{"formula": "Al₂TeO₆", "sg": "R3", "xc": "r²SCAN", "net moment [μB per atom]": 0.0}
{"formula": "LiCuGe", "sg": "Amm2", "xc": "r²SCAN", "net moment [μB per atom]": 0.0}
{"formula": "Cr3Pt", "sg": "Cmcm", "xc": "r²SCAN", "net moment [μB per atom]": 0.9}
{"formula": "Be4BO4N", "sg": "Cmc21", "xc": "PBE", "net moment [μB per atom]": 0.0}
{"formula": "BaS₂", "sg": "P6₃/mmc", "xc": "HSE06+D3", "net moment [μB per atom]": 0.0}
{"formula": "Ca₂ZnAl₂N₄", "sg": "P6₃/mmc", "xc": "r²SCAN", "net moment [μB per atom]": 0.0}
{"formula": "Cs₂MgCo₂Se₄", "sg": "P4₂/nnm", "xc": "r2SCAN+rVV10", "net moment [μB per atom]": 0.0}
{"formula": "Li₃CuO₂", "sg": "P4₂/mcm", "xc": "r²SCAN", "net moment [μB per atom]": 0.0}
{"formula": "MgSc₂O₄", "sg": "Fd-3m", "xc": "r²SCAN", "net moment [μB per atom]": 0.0}
{"formula": "orthorhombic KClO₄", "xc": "r2SCAN+rVV10", "net moment [μB per atom]": 0.0}
{"formula": "CoNiB₂", "sg": "Pmn2₁", "xc": "r²SCAN", "net moment [μB per atom]": 0.0}
{"formula": "MoAs₄", "sg": "C2/c", "xc": "r²SCAN", "net moment [μB per atom]": 0.0}
{"formula": "Cs₂AgMoCl₆", "sg": "Fm-3m", "xc": "r2SCAN+rVV10", "net moment [μB per atom]": 0.0}
{"formula": "LiGaSi₂N₄", "sg": "Cc", "xc": "HSE06", "net moment [μB per atom]": 0.0}
{"formula": "I₅Br₂Cl", "sg": "P1", "xc": "r2SCAN+D4", "net moment [μB per atom]": 0.0}
{"formula": "FeNiAs", "sg": "P4/nmm", "xc": "PBE", "net moment [μB per atom]": 0.0}
{"formula": "W₇Co₆", "sg": "R-3m", "xc": "PBE", "net moment [μB per atom]": 0.0}
{"formula": "Zr₃Be₄Te", "sg": "P-6m2", "xc": "r²SCAN", "net moment [μB per atom]": 0.0}
{"formula": "NaC7", "sg": "P2/m", "xc": "r2SCAN+rVV10", "net moment [μB per atom]": 0.0}
{"formula": "orthorhombic perovskite CaMnO₃", "xc": "r2SCAN+rVV10", "net moment [μB per atom]": 0.0}
{"formula": "MgBeF₄", "sg": "Cmcm", "xc": "r²SCAN", "net moment [μB per atom]": 0.0}
{"formula": "AgBaYTe₃", "sg": "Cmcm", "xc": "r2SCAN+rVV10", "net moment [μB per atom]": 0.0}
{"formula": "SrMn4O5", "sg": "P-1", "xc": "r2SCAN+U", "net moment [μB per atom]": 0.0}
{"formula": "Na₂ThTeO₆", "sg": "P2₁", "xc": "r²SCAN", "net moment [μB per atom]": 0.0}
{"formula": "BaTiSe₃", "sg": "Pnma", "xc": "r²SCAN", "net moment [μB per atom]": 0.0}
{"formula": "RbLiLu₂S₄", "sg": "R-3m", "xc": "r2SCAN+rVV10", "net moment [μB per atom]": 0.0}
{"formula": "TlLuMg3S5", "sg": "P2/m", "xc": "r2SCAN+rVV10", "net moment [μB per atom]": 0.0}
{"formula": "PrPd₆Zn", "sg": "Fm-3m", "xc": "r²SCAN", "remark": "4f moments left out", "net moment [μB per atom]": 0.0}
{"formula": "LiCr₂H₆", "sg": "P4₂/mnm", "xc": "r²SCAN", "net moment [μB per atom]": 0.0}
{"formula": "Sc3SnC", "sg": "Pm-3m", "xc": "r²SCAN", "net moment [μB per atom]": 0.0}
{"formula": "Mn₃Fe₂O₄F₄", "sg": "R3m", "xc": "r2SCAN+U", "net moment [μB per atom]": 1.2}
{"formula": "LuYCl₆", "sg": "C2", "xc": "r2SCAN0", "net moment [μB per atom]": 0.0}